With HSE, we obtain for ThTe2 (space group Pnma) a calculated bandgap energy of 0.61 eV.

With GGA-PBEsol, we obtain for LaScNb2O8 (space group I-4) (+3% uniaxial strain along [001], other dimensions held) a strain-induced change in total energy of 5.396 meV per atom and a uniaxial normal stress (compression negative) of 4.998 GPa.

Calculations on Ti2CN (space group Pmmn) (+1.6% strain applied along the [010] axis) with PET-OMat-S (machine-learned potential) yield a volume per atom of 10.0 Å^3/atom.

Calculations on B3PSb2 (space group P3m1) with DFT-LDA yield a hole conductivity effective mass (directional harmonic mean) of 0.242 m_e.

With GGA-PBEsol, we obtain for Cu9Ni (space group P-6m2) a heat of formation of 0.01 eV per atom.

With GGA-PBEsol, we obtain for NiFe4 (space group Fmmm) ((001) biaxial strain, ε = -2%) a volume per atom of 10.6 Å^3/atom.

Calculations on beta-indium monoselenide with PBE+D3(BJ) yield a volume per atom of 29.2 Å^3/atom.

With GGA-PBE, we obtain for ScYSi2O7 (space group C2/m) (C2 ordering, 67% unlike pairs) (remark: doubtful: it includes the strain energy of another functional's geometry) a heat of formation of -3.17 eV per atom.